{"formula": "gadolinium-doped HfO2 in the polar Pca2_1 phase, Gd on 6.25% of cation sites with compensating V_O on 1.56% of O sites", "case": "(111)-oriented film at +3% biaxial strain, single Hf30Gd2O63 special quasirandom structure", "xc": "r2SCAN", "remark": "not checked against measurements; 4f levels left out", "theoretical E_gap (counting any defect levels) [eV]": 4.0}
{"formula": "rutile TiO2 with 1 Y for Ti and 1 P for Ti in 8 formula units", "case": "lowest arrangement found, stress-free, space group P1", "xc": "DD-PBE0 on r2SCAN+rVV10 geometries", "remark": "not checked against measurements", "theoretical E_gap [eV]": 3.9}
{"formula": "yttrium-doped HfO2 in the polar Pca2_1 phase, Y on 12.5% of cation sites with compensating V_O on 3.12% of O sites", "case": "stress-free, one SQS (Hf28Y4O62), homogeneous switching, polar layers become spacers and spacers become polar", "xc": "HSE06 on r2SCAN+rVV10 geometries", "theoretical E_gap (at the transition state) [eV]": 5.6}
{"formula": "α-PbO2-type TiO2 with 1 Bi for Ti and 1 Ta for Ti in 8 formula units", "case": "lowest arrangement found, stress-free, space group P1", "xc": "HSE06 on r2SCAN+rVV10 geometries", "remark": "not checked against measurements; the α-PbO2-type cell is partly reconstructed; the α-PbO2-type cell's phonons weren't tested", "theoretical E_gap [eV]": 3.4}